At the PET-OMat-S (machine-learned potential) level, Hf₈N₅ [P-4m2] shows a shear modulus (Hill average) of 96.35 GPa, a Young's modulus (Hill average) of 248.3 GPa, an elastic constant C11 of 361.4 GPa, an elastic constant C12 of 135.5 GPa, an elastic constant C13 of 119.6 GPa and an elastic constant C33 of 298.6 GPa. At the MACE-MPA-0 (machine-learned potential) level, TaIrCo2 [P4/mmm] shows a shear modulus (Hill average) of 146.0 GPa, a Young's modulus (Hill average) of 375.5 GPa, an elastic constant C11 of 462.6 GPa, an elastic constant C12 of 236.3 GPa, an elastic constant C13 of 208.8 GPa and an elastic constant C33 of 404.5 GPa.